Calculated properties

Within transition-state theory on optB88-vdW//r²SCAN+rVV10, the reaction MoOCl4 → MoOCl3* + Cl* at a full inhibitor layer of aniline (bound by aniline → C6H6N* + ½ H2; 2.6 per nm²) on bare Mo(110) (1.54 nm² cell, gas at 10 Pa) (remark: not checked against measurements; each molecule is taken to wait as the bound ion; from a constrained structure, not a true saddle; the adsorbed precursor is ionized, so this holds only at about one per cell; the inhibitors move aside, over an unknown barrier; the top may be a constrained point on the way into the layer; with estimated vibrations) is found to have a log10 of the forward rate constant from the adsorbed state (s⁻¹) at 400 °C of -7.1.
The reaction [C5HF6O2]* + MoCl5 → Cl* + [C5HF6O2]MoCl4 at a full inhibitor layer of hexafluoroacetylacetone (enol) (bound by Hhfac + OH* → C5HO2F6* + H2O; 2.7 per nm²), less one molecule per cell, on amorphous Al2O3 with 7.2×10¹⁴ OH/cm² (1.11 nm² cell, gas at 10 Pa) was studied in transition-state theory on optB88-vdW//r²SCAN+rVV10 (remark: not checked against measurements; from a constrained structure, not a true saddle; one patch of a glass that a learned potential made; the slab has a lower form; the true top may be higher; with estimated vibrations), where its log10 of the forward rate constant from the adsorbed state (s⁻¹) at 400 °C equals 2.8.
The reaction Mo(cht)(CO)3 → C10H7MoO3* + H* (by C-H scission; Mo(cht)(CO)3 = tricarbonyl(cycloheptatriene)molybdenum) at a full inhibitor layer of acetic acid (bound by AcOH → C2H3O2* + ½ H2; 7.4 per nm²) on bare W(110) (1.48 nm² cell, gas at 10 Pa) was studied in transition-state theory on rev-vdW-DF2//r²SCAN+rVV10 (remark: not checked against measurements; from a constrained structure, not a true saddle; the inhibitors move aside, over an unknown barrier; with estimated vibrations), where its log10 of the forward rate constant from the adsorbed state (s⁻¹) at 250 °C equals -59.6.
Within transition-state theory on HSE06-D3(BJ)//r²SCAN+rVV10, the reaction HfI4 → HfI3* + I* on amorphous HfO2 with 6.7 OH per nm² (1.19 nm² cell, gas at 10 Pa) (remark: r2SCAN+rVV10 missed its lab check on sticking probabilities; one patch of a glass that a learned potential made) is found to have a log10 of the forward rate constant from the adsorbed state (s⁻¹) at 250 °C of 5.7.
The reaction Ru(tmm)(CO)3 → Ru(tmm)(CO)2* + CO* (Ru(tmm)(CO)3 = tricarbonyl(trimethylenemethane)ruthenium) at a full inhibitor layer of butyltrihydroxysilane (bound by Si(nBu)(OH)3 → SiC4H11O3* + ½ H2; 5.6 per nm²) on bare TiN(100) (1.78 nm² cell, gas at 10 Pa) was studied in transition-state theory on rev-vdW-DF2//r²SCAN+rVV10 (remark: not checked against measurements; a surface atom is drawn up, over an unknown barrier; from a constrained structure, not a true saddle; its electronic state is in doubt; with estimated vibrations), where its log10 of the forward rate constant from the adsorbed state (s⁻¹) at 250 °C equals -87.3.
Within transition-state theory on ωB97M-V//r²SCAN+rVV10, the reaction O-H* + HfI4 → O-HfI3* + HI at a full inhibitor layer of butylphosphonic acid (bound by BuPO3H2 + OH* → PC4H10O3* + H2O; 3.4 per nm²), less one molecule per cell, on amorphous SiO2 with 4.1×10¹⁴ OH/cm² (1.45 nm² cell, gas at 10 Pa) (remark: not checked against measurements; an unconfirmed saddle; one patch of a glass that a learned potential made; the slab has a lower form; with estimated vibrations) is found to have a log10 of the forward rate constant from the adsorbed state (s⁻¹) at 250 °C of -2.3.
Within transition-state theory on ωB97M-V//r²SCAN+rVV10, the reaction [CH3O3S]* + HfCl4 → Cl* + [CH3O3S]HfCl3 at a full inhibitor layer of methanesulfonic acid (bound by MeSO3H + NH2* → CH3SO3* + NH3; 3.4 per nm²), less one molecule per cell, on a-Si3N4 with 4.3 NH2/nm² and 4.3 NH/nm² (1.16 nm² cell, gas at 10 Pa) (remark: not checked against measurements; its edge-sharing tetrahedra may be unusually reactive; one patch of a glass that a learned potential made; the slab has a lower form; with estimated vibrations) is found to have a log10 of the forward rate constant from the adsorbed state (s⁻¹) at 250 °C of -5.8.
Within transition-state theory on optB88-vdW//r²SCAN+rVV10, the reaction [C6H6N]* + Hf(MeCp)2Me(OMe) → Me* + [C6H6N]Hf(MeCp)2(OMe)* (Hf(MeCp)2Me(OMe) = methoxo(methyl)bis(methylcyclopentadienyl)hafnium) at a full inhibitor layer of aniline (bound by aniline → C6H6N* + ½ H2; 1.9 per nm²) on bare Ru(0001) (1.57 nm² cell, gas at 10 Pa) (remark: not checked against measurements; with estimated vibrations) is found to have a log10 of the forward rate constant from the adsorbed state (s⁻¹) at 250 °C of 5.0.
Within transition-state theory on ωB97M-V//r²SCAN+rVV10, the reaction RuCp2 → Ru(C5H5)* + C5H5* (RuCp2 = bis(cyclopentadienyl)ruthenium) on amorphous Ta2O5 with 4.7 OH per nm² (1.27 nm² cell, gas at 10 Pa) (remark: r2SCAN+rVV10 missed its lab check on sticking probabilities; one patch of a glass that a learned potential made; the saddle may be that of another motion; the slab has a lower form; with estimated vibrations) is found to have a log10 of the forward rate constant from the adsorbed state (s⁻¹) at 250 °C of -14.0.
The reaction Ru(EtCp)2 → Ru(EtCp)* + EtCp* (Ru(EtCp)2 = bis(ethylcyclopentadienyl)ruthenium) at a full inhibitor layer of CF3COOH (bound by CF3COOH → C2O2F3* + ½ H2; 6.1 per nm²), less one molecule per cell, on bare Cu(111) (1.48 nm² cell, gas at 10 Pa) was studied in transition-state theory on optB88-vdW//r²SCAN+rVV10 (remark: not checked against measurements; a surface atom is drawn up, over an unknown barrier; from a constrained structure, not a true saddle; the adsorbed precursor is ionized, so this holds only at about one per cell; the inhibitors move aside, over an unknown barrier; with estimated vibrations), where its log10 of the forward rate constant from the adsorbed state (s⁻¹) at 250 °C equals -23.8.
Within transition-state theory on optB88-vdW//r²SCAN+rVV10, the reaction Hacac → C5H8O2* (in which the surface's Si-Si bond parts; Hacac = acetylacetone (enol)) on Si(100)-(2×1):H with one H per dimer atom (1.18 nm² cell, gas at 10 Pa) (remark: r2SCAN+rVV10 missed its lab check on sticking probabilities; with estimated vibrations) is found to have a log10 of the forward rate constant from the adsorbed state (s⁻¹) at 250 °C of -1.9.